Simulation summary

monoclinic HfO2 [P21/c], Mg on Hf's site next to Ti on Hf's site, net spin 0 μB at charge 0 and 1 μB at charge -1, in a metastable form at charge 0 | DD-r2SCAN (remark: may be a broken-symmetry spin state; one charge is never the lowest (negative U); the host also self-traps holes; such values missed their lab check) | optical ionization energy (vertical) for hole detrapping from charge 0 2.31 eV
zinc-blende GaAs, osmium atom occupying a gallium lattice site, spin-polarized, total moment 1 μB at charge state 0 and 2 μB at charge state -1 | DD-r2SCAN (remark: the spin is unsure; such values missed their lab check) | vertical optical transition energy for electron ionization at q = -1 0.26 eV | vertical photoluminescence energy for hole capture at charge -1 1.08 eV
wurtzite AlN, phosphorus atom occupying an aluminum lattice site, spin-polarized, total moment 0 μB at charge state 0 and 1 μB at charge state -1 | HISS (remark: one charge is never the lowest (negative U); such values missed their lab check) | vertical optical transition energy for electron ionization at q = -1 3.37 eV | vertical photoluminescence energy for hole capture at charge -1 3.24 eV
rutile TiO2 [P42/mnm], Ir on Ti's site, net spin 3 μB at charge +2 and 2 μB at charge +1 | r2SCAN meta-GGA (remark: depends on the cell's size; the host also self-traps holes; such energies were too low in their lab check) | optical ionization energy (vertical) for hole detrapping from charge +2 1.30 eV
ordered Hf0.5Zr0.5O2 [Pc, monoclinic], lanthanum atom occupying a hafnium lattice site, spin-polarized, total moment 1 μB at charge state 0 and 0 μB at charge state -1 | HISS (remark: the same atoms are lower as another defect; the host also self-traps holes; such values missed their lab check) | optical ionization energy (vertical) for hole detrapping from charge 0 2.65 eV
4H-SiC [P63mc, hexagonal], chlorine atom occupying a carbon lattice site neighboring interstitial fluorine, C_h site, net magnetic moment 0 μB at q = 0 and 1 μB at q = -1, not the lowest-energy form but a metastable one at q = 0 | HISS (remark: a lower electronic state was found; such values missed their lab check) | vertical optical transition energy for electron ionization at q = -1 1.10 eV | vertical photoluminescence energy for hole capture at charge -1 2.58 eV
cubic Y2O3 [Ia-3, cubic], silicon atom occupying an yttrium lattice site, Y site surrounded by 6 O atoms averaging 2.28 Å away, m_tot(q = -1) = 0 μB, m_tot(q = -2) = 1 μB, q = -1 not in its ground-state configuration | HSE06 hybrid DFT (remark: it has rearranged away from the named sites; such energies were too low in their lab check) | vertical optical transition energy for electron ionization at q = -2 1.90 eV
wurtzite ZnO, sodium atom occupying a zinc lattice site neighboring a missing oxygen atom, spin-polarized, total moment 0 μB at charge state +1 and 1 μB at charge state 0 | r2SCAN meta-GGA (remark: one charge is never the lowest (negative U); one charge would lose its carrier to a band; such energies were too low in their lab check) | vertical optical transition energy for electron ionization at q = 0 0.95 eV | vertical photoluminescence energy for hole capture at charge 0 0.31 eV